First-principles data

Crystal & Space group & Functional & Ordinary index n$_{o}$ at 589 nm (E ⊥ c) & RI at 589 nm (along c) \\
\hline
KNaPrTaO5 & P4/nmm & r²SCAN shifted to the HSE06 gap & 1.86 & 1.85 \\